DFT results

Compound	Space group	System	Theory	Result	experiment
MoSeTe	P-3m1, trigonal	biaxially strained by -1.2% in the (0001) plane	PET-OMAD-S+D3(BJ) (machine-learned potential)	volume per atom 20 Å³/atom	-
TiMgO<sub>3</sub>	R-3, rhombohedral	using the MgSnO<sub>3</sub> cell parameters	HSE	calculated smallest valence-to-conduction band gap at the same k-point 5.077 eV	unstrained TiMgO3 (geikielite, R-3): band gap = 3.7 eV
Mn<sub>2</sub>Zn<sub>2</sub>N	Cmmm, orthorhombic	-	GGA-PBE	formation energy from the elements 0.3 eV per atom	-
NbSi3C4	P3m1	-	r²SCAN	mass per unit volume 4.118 g/cm3; average nearest-neighbour interatomic distance 1.917 Å; lattice parameter a 3.147 Å; unit cell dimension c 10.59 Å; average Nb-site bond length (4 nearest neighbors) 2.074 Å	-
TiSnS4	Imma	-	GGA-PBE	lattice parameter a 6.980 Å; lattice parameter b 7.435 Å; unit cell dimension c 10.38 Å; mass per unit volume 3.633 g/cm3; average nearest-neighbour interatomic distance 2.482 Å; d<sub>min</sub>(S–first shell) 2.442 Å	-
AlPS<sub>4</sub>	I222, orthorhombic	-	r2SCAN+D3(BJ)	formation energy from the elements -0.8 eV per atom	-
Ga<sub>8</sub>P<sub>7</sub>As	F-43m, cubic	biaxially strained by +2.25% in the (111) plane	GGA-PBE	volume per atom 22 Å³/atom	-
GeBi<sub>2</sub>Sb<sub>2</sub>Te<sub>7</sub>	P3m1, trigonal	-	rVV10	calculated bandgap energy 0.3 eV	-
Ga<sub>3</sub>PAs<sub>2</sub>	Imm2, orthorhombic	using the In<sub>3</sub>PAs<sub>2</sub> cell parameters	LDA	average nearest-neighbour interatomic distance 2.549 Å; average Ga-site bond length (4 nearest neighbors) 2.585 Å	-
BiFe2AlO6	R3	-	GGA-PBE	lattice parameter a 5.267 Å; unit cell dimension c 14.13 Å; mass per unit volume 6.508 g/cm3; average nearest-neighbour interatomic distance 1.991 Å; d<sub>min</sub>(Fe–first shell) 1.945 Å; longest center-to-vertex distance in the Fe coordination polyhedron 2.211 Å	-
WMo2S4Se2	Cm	-1.5% uniaxial strain along [010]	PET-OMat-S+D3(BJ) (machine-learned potential)	strain energy E<sub>s</sub> 2.490 meV per atom; stress along the uniaxial loading direction (positive for tension) -2.984 GPa	-
CaSn	Cmcm	+2% uniaxial strain along [001], other dimensions held	WC	mean density of states in a window of roughly ±0.2 eV centred on E<sub>F</sub> 0.493 states/eV per atom; strain energy E<sub>s</sub> 2.963 meV per atom; stress along the uniaxial loading direction (positive for tension) 1.483 GPa	-